First-principles data

## GeO2 (germanium(IV) oxide), sheet
DFT (PBE) results
conduction band minimum below the vacuum level: 5.39 eV

## ZrS2 (zirconium disulphide), sheet, cell parameters taken from TiS2
hybrid DFT (HSE06) results
conduction band minimum below the vacuum level: 5.48 eV

## In2SeS, sheet
DFT (PBEsol) results
remark: doubtful
conduction band minimum below the vacuum level: 4.54 eV

## ZrNBr, sheet, +2% biaxial strain in its plane
optB88-vdW results
conduction band minimum below the vacuum level: 5.05 eV

## ordered SbOCl0.5Br0.5, sheet, uniaxially strained in-plane by +1.2%, normal to a shortest lattice vector
DFT (PBEsol) results
conduction band minimum below the vacuum level: 4.94 eV

## ZnCl2 (zinc(II) chloride), sheet
hybrid DFT (HSE06) results
conduction band minimum below the vacuum level: 3.04 eV

## ordered ZrS0.5Se1.5, sheet
hybrid DFT (HSE06) results
conduction band minimum below the vacuum level: 5.01 eV

## InSe, sheet, -1.5% biaxial strain in its plane
MS2 results
conduction band minimum below the vacuum level: 3.96 eV